Cu1 Si1 Sr1 (10-13) in #194 by DFT (r2SCAN) → surface energy γ 1.01 J/m2
As2 Pd2 Rb1 (001) in #139 by DFT (r2SCAN) → surface energy γ 0.34 J/m2
Au1 Bi1 Ca1 (100) in #216, another cut of the same face by DFT (r2SCAN) → surface energy γ 0.80 J/m2
Pd2 Sn1 Y1 (110) in #225 by r²SCAN+rVV10 → surface energy γ 1.28 J/m2